Compound; Symmetry; System; Method; Remark; Result
gaseous AlH(SiCl2CH3)(CH3); -; -; ωB97X-D3(BJ); -; dipole moment 2.05 D
CuAu-ordered Ga₀.₅Al₀.₅As; P-4m2; W_Al center, alloy with an ordered atomic arrangement; G0W0 from r2SCAN + r2SCAN relaxation energies; "spin-orbit coupling matters here, and is left out; less sure for a partly filled d or f shell; not converged with the cell's size; not checked against measurements"; transition level above valence band (0/-1) 1.77 eV
amorphous phase of In-Ga-Zn-O with 2:1:1 cation stoichiometry; -; "In atom (with a share of the trapped electrons; neighbours O at 2.10, 2.19, 2.20 and 2.24 Å; nearest metal In at 2.99 Å; 2.86 Å from the defect) at interstitial H (charge -1; as a hydroxyl; nearest metals Ga at 2.3 Å, Zn at 2.5 Å, In at 2.7 Å, In at 2.8 Å and Zn at 2.8 Å)"; r2SCAN ΔSCF; "not checked against measurements; a learned potential made the glass; it may ionize in a larger cell; metals trap two of the electrons, and in HSE06 such forms are almost never as stable as charge +1; includes a lasting rearrangement of the glass; without the cell's charged background, about 0.2 eV higher per unit of positive charge"; core-level In 3d binding-energy shift (relative to its element's mean in the defect-free film) -0.43 eV
ordered Hf₀.₅Zr₀.₅O₂; P-1; P_O center, chemically ordered alloy, 2i lattice site, neighbour shell of 1 Hf, 2 Zr and 1 O with mean radius 2.20 Å; DD-RSH-CAM; "a further charge may be stable; this method missed its lab check"; "highest stable charge 5 e; lowest stable charge -1 e"
aluminum nitride; P6₃mc; hexagonal wurtzite, compressive loading parallel to [2-1-10], cell otherwise free to deform; r2SCAN; past the first instability in r2SCAN; "transverse strain (along [0001], at 28% compressive strain) 3.1 %; transverse strain (along [0001], at 29% compressive strain) 4.0 %; transverse strain (along [0001], at 29.5% compressive strain) 5.2 %; transverse strain (along [0001], at 30% compressive strain) 6.7 %"
aqueous cleavage of the In-O bond of In(OH)2(H2O)-OGa(OH)2(H2O) (a cluster model of an oxide of In, Ga, Zn or Sn, such as IGZO or ITO) by H3PO4; -; plus 3 explicit H2O, etchant conc. 1 M, route beginning with attachment of the incoming group to the metal; r2SCAN-D4/SMD//B3LYP-D4; "this method missed its lab check; the change with temperature is unreliable; the metal has fewer neighbors than in many solids, so may react far more easily than its film; the metal may hold too few waters; ωB97M-V's barriers on metals are below measured ones; forms with a further bridge, which can be much lower, were left out"; "log10 of the Eyring rate per bond in s⁻¹ (80 °C, 1 mol/L of etchant) 6.5; log10 of the Eyring rate per bond in s⁻¹ (160 °C, 1 mol/L of etchant) 7.7"
Ir(111)-(2×2)-O (θ = 1/4, fcc sites); -; "surface O atom (bonded to H, and to B of the adsorbate; 1.6 Å above the adsorbate-free surface's top heavy atom) beside reacted BH3 (split into B (on Ir and O), 2 × H (on Ir) and OH (with O from the slab, with no bond to the surface)), 0.98 nm⁻² coverage"; r2SCAN+rVV10; other products may be lower; "bond length O-H 0.96 Å; bond length O-B (to the adsorbate) 1.35 Å"
Pca2_1 HfO₂ (011) slab in vacuum (8 cation layers); -; polar axis ∥ c, double-sided HCl adsorption at 3 per 37 Å² per face; r2SCAN+rVV10; "not checked against measurements; it may have no barrier to the lower form; only metastable"; change from the bulk in the spacing between cation layers 7 and 8 (counted from the polarization's positive face) 0.4 %
Si diffusion in bulk bcc Mo; -; -; PBEsol; the same calculation in r2SCAN missed its lab check; migration barrier of the pair of substitutional Si and a vacancy on Mo sites 1.24 eV
zinc-blende-type AlN alloyed with Ca and Ge at cation fractions of 12.5% and 12.5%, respectively; -; fully relaxed, single Al₃₆Ca₆Ge₆N₄₈ SQS; PBEsol; not checked against measurements; lattice constant a 4.485 Å
beta-Si3N4; P63/m; Se on N's site, on the N site with 3 Si neighbours at a mean 1.73 Å, net spin 1 μB at charge 0 and 0 μB at charge -1; HISS; "one charge is never the lowest (negative U); such values missed their lab check"; "vertical emission energy if radiative (electron capture at charge 0) 0.88 eV; vertical photoionization energy (electron release from charge -1) 3.71 eV; vertical emission energy if radiative (hole capture at charge -1) 2.92 eV; vertical photoionization energy (hole release from charge 0) 5.75 eV"
amorphous phase of In-Ga-Zn-O with 3:1:2 cation stoichiometry; -; "Zn atom (bonded to 5 O; 3.56 Å from the defect) at an O vacancy (charge 0; the missing O was bonded to 2 In, 1 Ga and 1 Zn; nearest metals Ga at 1.5 Å, In at 1.9 Å, Zn at 2.0 Å, In at 2.6 Å and Ga at 3.0 Å)"; LAK on r2SCAN geometries; "such values missed their lab check; a learned potential made the glass; the sign means little, as η is near 1"; quadrupole coupling C_Q of ⁶⁷Zn 13.2 MHz
polar orthorhombic ZrO₂ (space group Pca2_1) with 6.25% of the cations replaced by Sc and 6.25% by Nb; -; fully relaxed (zero stress), one Zr₂₈Sc₂Nb₂O₆₄ SQS realization, single ferroelectric domain, Voigt axes 1 ∥ long lattice vector and 3 ∥ P counted from fluorite; r2SCAN+rVV10; not checked against measurements; "elastic constant C11 363 GPa; elastic constant C22 382 GPa; elastic constant C33 371 GPa; elastic constant C23 123 GPa; elastic constant C13 104 GPa; elastic constant C12 139 GPa"
gas-phase reaction As(NHtBu)3 → As(NHtBu)2 + NHtBu; -; -; PBE0-D3(BJ); not checked against measurements; "bond dissociation enthalpy at 298 K 259.5 kJ/mol; reaction entropy at 298 K and 1 bar 224 J/(mol K)"
RuCp2 adsorbed on bare bixbyite In2O3(111); -; non-dissociative adsorption, θ = 0.56 nm⁻²; RPBE-D3//r2SCAN+rVV10; not checked against measurements; adsorption energy (negative if bound) -0.87 eV
ionizing collision of an electron with a free ReOF₅ molecule producing ReOF₄ + F⁺ + 2e; -; -; PBE0-D3(BJ)//ωB97X-D3(BJ); not checked against measurements; thermochemical threshold energy at 0 K 20.11 eV
initially bare RuAl(110), after adsorbing 16.0 Cl per nm²; -; 1.00 nm² cell; r2SCAN+rVV10; "a rebuilt layer, which a real surface needn't reach; r2SCAN+rVV10's magnetism here may be an artefact; this method missed its lab check on level shifts"; "work function 7.48 eV; change in work function from the unmodified surface 2.64 eV"
the aqueous reaction HCl + SiF(OH)2(OSiH3) → SiH3(OH) + SiFCl(OH)2; -; undissociated molecules at 1 mol/L in pure water, no explicit solvent; ωB97M-V/SMD//B3LYP-D4; checked against only a few measurements; "Gibbs energy of reaction at 25 °C 20.2 kJ/mol; electronic energy of reaction 20.5 kJ/mol"
gas-phase ion-pair dissociation e⁻ + NBr₂ → NBr⁺ + Br⁻ + e⁻; -; -; ωB97M-V//ωB97X-D3(BJ); not checked against measurements; thermochemical threshold energy at 0 K 8.73 eV
gaseous Ti(NEt2)⁻; -; triplet, anion of: (diethylamido)titanium; r2SCAN-D4//ωB97X-D3(BJ); the singlet is spin-contaminated, so the true gap is probably about twice this; electronic energy of the singlet relative to the triplet 0.45 eV
amorphous In-Ga-Zn oxide (In:Ga:Zn = 1:3:2); -; "O atom (bonded to 2 In, 1 Ga and 1 Zn; 3.38 Å from the defect) at interstitial H (charge +1; as a hydroxyl; nearest metals Zn at 2.4 Å, In at 2.4 Å, Zn at 2.5 Å, Zn at 2.7 Å and Zn at 2.7 Å)"; LAK on r2SCAN geometries; "such values missed their lab check; a learned potential made the glass"; quadrupole coupling C_Q of ¹⁷O -2.36 MHz
gas-phase reaction WO2Cl2 + H2 → WO2HCl + HCl; -; -; transition-state theory on PBE0-D3(BJ); not checked against measurements; "log10 of the rate per molecule in s⁻¹ under 100 Pa of the co-reactant (200 °C) -11.0; log10 of the rate per molecule in s⁻¹ under 100 Pa of the co-reactant (300 °C) -8.4; log10 of the rate per molecule in s⁻¹ under 100 Pa of the co-reactant (400 °C) -6.5"
formation of [CrO₂F₂] and H₂O from [CrO₂F(OH)] and HF in aqueous solution; -; -; PBE0-D3(BJ)/SMD//B3LYP-D4 with no outer waters; not checked against measurements, and ωB97M-V/SMD's mean absolute error on binding constants is 8.1 log units; log10 of the equilibrium constant at 25 °C -2.3
gas-phase reaction HfCl3(NC4H8) → HfCl3 + NC4H8; -; NC4H8: pyrrolidino; ωB97M-V//PBE0-D3(BJ); not checked against measurements; "bond dissociation enthalpy at 298 K 394.1 kJ/mol; Gibbs energy of reaction at 298 K and 1 bar 344 kJ/mol; Gibbs energy of reaction at 500 K and 1 bar 307 kJ/mol; Gibbs energy of reaction at 700 K and 1 bar 270 kJ/mol"
Hf₀.₂₅Zr₀.₇₅O₂, tetragonal, S.G. P42/nmc, 6.25% of cation sites occupied by Ce; -; fully relaxed, single Zr₂₃Hf₇Ce₂O₆₄ SQS; r2SCAN; not checked against measurements; calculated band gap (counting any defect levels) 2.69 eV
an O vacancy near the interface of amorphous HfO2 on amorphous InGaZnO4; -; 0.8 Å into the amorphous InGaZnO4 from interface 1, total charge +1, reaction: H in the O vacancy → the vacancy + H on a nearby anion; HSE06 + transition-state theory with a kT/h prefactor; "one path at one site in one model; may include a change elsewhere in the stack; not checked against measurements"; "log10 of the zero-point-corrected forward rate per second (at 125 °C) 2.5; log10 of the zero-point-corrected forward rate per second (at 400 °C) 7.0; log10 of the zero-point-corrected reverse rate per second (at 125 °C) 1.5; log10 of the zero-point-corrected reverse rate per second (at 400 °C) 6.4"
ferroelectric orthorhombic (Pca2_1) Hf₀.₅Zr₀.₅O₂ with 1.56% uncompensated oxygen vacancies (per O site); -; zero external stress, single Hf₁₆Zr₁₆O₆₃ SQS cell, concerted ferroelectric switching via tetragonal geometry; LDA; not checked against measurements; "switching barrier 56.5 meV per formula unit; energy of the reversed state relative to the start, with the dopants left in place -0.3 meV per formula unit; spontaneous polarization (half the charge switched along c) 57.7 μC/cm²"
CH₂OH* dissociation into CH₂* and OH* on the Al/Rh-terminated RhAl(110) surface; -; -; harmonic transition-state theory on rev-vdW-DF2; this method missed its lab check on barriers; "log10 of the forward rate constant in s⁻¹ (200 °C) 8.2; log10 of the forward rate constant in s⁻¹ (300 °C) 9.1; log10 of the forward rate constant in s⁻¹ (400 °C) 9.7; log10 of the backward rate constant in s⁻¹ (300 °C, per site at unit coverages) 4.7"
zinc blende Zn0.67Mg0.33O with uncompensated vacancies on 6.25% of the O sites; -; stress-free, one quasi-random Zn32Mg16O45 cell; r2SCAN; not checked against measurements; lattice constant a 4.512 Å
gas-phase negative ion formation via e⁻ + HfHCl₂ → HfHCl⁻ + Cl; -; -; r2SCAN-D4//ωB97X-D3(BJ); not checked against measurements; thermochemical threshold energy at 0 K 4.64 eV
palladium silicide; P-62m; vacancy-mediated Si self-diffusion jump, Si(1b) → Si(1b) jump between equivalent sites, d = 3.5 Å, fractional displacement (0, 0, 1); PBEsol; "not checked against measurements; the crystal distorts easily, so it may depend on the cell; may depend on the cell's size; another atom leaves its site on the way"; energy barrier 2.58 eV
zinc oxide; P6₃mc; N_O at the (11-20) prismatic stacking fault, 1/2[1-101] translation, in the -1 charge state; PBEsol on r2SCAN geometries; not checked against measurements; "segregation energy (on the site nearest the fault plane, negative if bound) 0.176 eV; segregation energy (on the lowest site near the fault, negative if bound) -0.035 eV"